Simulation summary

[r2SCAN meta-GGA] S-for-Si substitution at the Si-terminated CoSi₂(111)/Ta-terminated TaN(0001) (WC-type) CSL interface, solute coverage 1 atom per 0.86 nm², 7:12 coincidence cell, 10.9° rotation, TaN strained -2.2% and -2.2% (remark: not checked against measurements; an idealized interface, with no sites tried inside the TaN; the conductor would break within itself first): free surface segregation energy, bulk CoSi₂ substitutional site → CoSi₂ fracture surface (negative when surface-bound) = -2.01 eV
[r2SCAN meta-GGA] P_Si substitutional defect at the coincidence-site-lattice interface of Si-terminated CoSi₂(111) and Ru(0001), 0.86 nm² of interface per solute atom, supercell with 7:13 surface cells, rotation angle 5.2°, in-plane strains in Ru of 2% and 2% (remark: not checked against measurements; an idealized interface, with no sites tried inside the Ru; the conductor would break within itself first): free surface segregation energy, bulk CoSi₂ substitutional site → CoSi₂ fracture surface (negative when surface-bound) = -0.88 eV